Simulation summary

compound  space group  observed  theory  enthalpy of formation [eV atom⁻¹]
C8H12ClCu  P-1  -  r²SCAN+rVV10  -0.09
C13H8Br3NO  P-1  -  r²SCAN+rVV10  -0.03
Na3Pr2TbTe6  C2/m  -  r²SCAN+rVV10  -1.57
SnGeSiO6  P312  -  r2SCAN  -2.17
Se1 Sn1  Fmm2  Se1 Sn1 (Pnma): formation enthalpy = -94.1 kJ/mol (298 K)  r²SCAN+rVV10  -0.41
Li10 O9 Zn4  P42/nmc  -  r2SCAN  -1.88
Fe1 Ni5 Pd2  I4/mmm  -  r2SCAN  -0.04
Ba1 Pt2 Sb2  C2/m  -  r2SCAN  -0.90
Cs1 I4 Pd1 Rb1  Pmmm  -  r²SCAN+rVV10  -1.09
Ga3 Sc2 Zn3  Pmmm  -  r2SCAN  -0.46
Al1 C2 Sb1 Sc4  P-6m2  -  r2SCAN  -0.70
BaYBO4  P21/m  -  r2SCAN  -3.27
Al3 Co1 Hf2 Ir2 Zr1  Amm2  -  r2SCAN  -0.84
C2 Cr1 Nb4 S4  P2/m  -  r2SCAN  -1.03
Co1 Pa1 S4 U1  P-1  -  r2SCAN  -1.54
Ag2 Pt7 Y3  R-3m  -  r2SCAN  -0.86
Fe6 Mn1 V5  Cmmm  -  r2SCAN  -0.07
Cs2 I6 In1 Sb1  R-3  -  r²SCAN+rVV10  -0.99
Ba2 Pd1 Pt4 Sb3  P-4m2  -  r2SCAN  -0.80
cuspidine-type Pr4Ga2O9  -  -  r2SCAN  -3.12
Al1 C1 O1 Y1  R-3m  -  r2SCAN  -1.85
O6 Ra1 Ru2  P-31m  -  r2SCAN  -1.64
Ac1 As2 Cl1 O6  C2/c  -  r2SCAN  -1.95
Ti4MnCo5  P4/mmm  -  r2SCAN  -0.39
Rh2 Sn4 Zn1  R-3m  -  r2SCAN  -0.32
Mn3CoPd12  P4/mmm  -  r2SCAN  -0.27
As1 La4 Te3  R-3m  -  r²SCAN+rVV10  -1.87
LaScZn  P4/nmm  -  r2SCAN  -0.24
Mg6PdBi3  P21/m  -  r²SCAN+rVV10  -0.24
As3 Pd6 Sr2  P-62m  -  r2SCAN  -0.76
Sr1 Te2 Y1  P4/mmm  -  r²SCAN+rVV10  -1.72
Rb2VCl6  Immm  -  r²SCAN+U+rVV10  -1.79